DFT results

optB88-vdW run on orthorhombic CaLaAgSi3 (Fmmm), Si-site As (site 1 of 2), site fraction 1/12 finished: density of states within about 0.4 eV of the Fermi energy = 0.363 states/eV per atom
HSE run on monoclinic ordered Cd0.75Zn0.25S0.75Se0.25 (Cm) finished: calculated Eg = 2.0 eV